First-principles data

half-Heusler IrTiAs, at 2 GPa / HSE06 / theoretical band gap: 1.74 eV
CdP2 (Pna21) / r2SCAN / static k value: 10.6
AsSeCl (P3m1), +3% biaxial strain in (0001), no Poisson relaxation / LDA / strain-induced change in total energy: 14.16 meV per atom / ⟨σ∥⟩ (tension positive): 3.234 GPa
Ti₂Hf (P6/mmm) / PBEsol / mean atomic volume: 18.3 A^3/atom
Al₃Ga₂P₄As (Imm2), at 2 GPa / GFN1-xTB (tight binding) (remark: without LO-TO splitting) / highest optical phonon frequency at Γ: 427 1/cm
RuNO₂F₆ (Cmmm), at 3 GPa / HSE06+D3(BJ) (remark: without LO-TO splitting) / highest optical phonon frequency at Γ: 2535 1/cm
SnNiSc (F4̄3m) / rev-vdW-DF2 / softest optical mode frequency at q = 0 (negative if unstable): 168.1 1/cm
InVPF₆ (P3) / PBEsol / me*: 1.43 m₀
Sn₂Pb₂Se₂STe (Cm) / TASK / theoretical band gap: 0.87 eV
Al5P3As2 (R3m) / PBEsol (remark: without LO-TO splitting) / highest optical phonon frequency at Γ: 459 1/cm
PdTiP (P6̄2m), constrained to the ScPdP lattice / PBEsol / DOS near EF (about ±0.2 eV): 0.938 states/eV per atom
Y2MnCo2 (Immm) / HISS (remark: doubtful: it relaxed to a cell whose proportions differ from the given one's by over 8%) / DOS near EF (about ±0.2 eV): 0.473 states/eV per atom / spin polarization near the Fermi level: -1.90 % / maximum spin magnetic moment on a single atom: 4.396 μB
BaSrAsI (R3m), +0.8% biaxial strain in the (11-20) plane / DD-RSH-CAM / theoretical Eg (direct): 2.585 eV
ordered ZnTe₀.₇₅Se₀.₂₅ (P4̄3m) / PET-MAD-S 1.6 (machine-learned potential) / bulk modulus K: 49 GPa
ZnBeSe₂ (P3m1) / PBEsol / theoretical Eg (direct): 2.192 eV
PdNb₂Si₂ (Immm) / HSE06 / mean atomic volume: 15.1 A^3/atom
In₃Co₂Hf₃ (P6̄2m) / r2SCAN / mean atomic volume: 18.3 A^3/atom
ordered Hf₀.₅Ti₀.₅Te₂ (P2/m) / optB88-vdW / DOS near EF (about ±0.2 eV): 0.374 states/eV per atom / Voigt–Reuss–Hill shear modulus: 18.39 GPa / VRH-averaged elastic modulus E: 45.72 GPa / isotropic Poisson ratio (VRH): 0.243
ZnPb₂I₆ (P3̄1m) / r²SCAN+D3(BJ) / me*: 0.69 m₀
ordered Hf₀.₅Zr₀.₅Mn₂ (F4̄3m), ε_[110] = +1%, uniaxial / HSE06 / DOS near EF (about ±0.2 eV): 0.689 states/eV per atom / spin polarization near the Fermi level: -38.78 % / maximum spin magnetic moment on a single atom: 3.833 μB
Ba2BiTaO6 (C2/m), -2% uniaxial strain along [001] / BEEF-vdW / mean atomic volume: 16.2 A^3/atom
Ga₂Se₂Te (R3̄m) / LDA / DOS near EF (about ±0.2 eV): 0.296 states/eV per atom / Voigt–Reuss–Hill shear modulus: 18.76 GPa / VRH-averaged elastic modulus E: 49.13 GPa / single-crystal elastic constant C11: 114.8 GPa / single-crystal elastic constant C12: 46.32 GPa / single-crystal elastic constant C13: 26.35 GPa
MoTiSi₂C₄ (P3m1), at 8 GPa / HSE06 (remark: without LO-TO splitting) / highest optical phonon frequency at Γ: 834 1/cm
MoZr₃ (Immm) / PBEsol+DMFT / largest long-lived d-shell local moment in the paramagnetic state: 0.103 μB / largest unscreened (instantaneous) d-shell local moment: 1.732 μB / QP mass enhancement: 1.031
ordered In₀.₄Al₀.₆N (R3̄m) / r2SCAN / softest optical mode frequency at q = 0 (negative if unstable): 92.40 1/cm / average lattice thermal conductivity at 300 K: 11.60 W/(m·K) / in-plane (⊥ c) lattice thermal conductivity at 300 K: 12.86 W/(m·K) / κL along the c axis at 300 K: 9.071 W/(m·K) / mean κ_lat of the monoisotopic crystal at T = 300 K: 11.61 W/(m·K)
Sn₃CuSr (I4mm), constrained to the SrCuGe₃ lattice / rSCAN / DOS near EF (about ±0.2 eV): 0.179 states/eV per atom
WMo2Cr (P4/mmm) / SCAN / DOS near EF (about ±0.2 eV): 0.494 states/eV per atom / average vF: 4.623 10⁵ m/s
Pd₂Ti (I4/mmm) / MEAM (force field) / softest optical mode frequency at q = 0 (negative if unstable): 162.1 1/cm
LiTaO2 (P63/mmc) / MACE-MPA-0 (machine-learned potential) / softest optical mode frequency at q = 0 (negative if unstable): 57.96 1/cm
Li4BaSb2 (R-3m), on the lattice of Li4BaAs2 / WC (remark: doubtful: the gap is so narrow that the bands may be crossed or inverted) / theoretical Eg (direct): 0.810 eV
NbTaC (P21/m) / PBEsol / softest optical mode frequency at q = 0 (negative if unstable): 135.9 1/cm / EPC constant λ: 0.191 / mean free path le of conduction electrons at 300 K: 14.02 nm
GeO2 (Pna21), +1% uniaxial strain along [100] / r2SCAN / strain-induced change in total energy: 0.199 meV per atom / uniaxial stress (+ tensile, − compressive): 0.419 GPa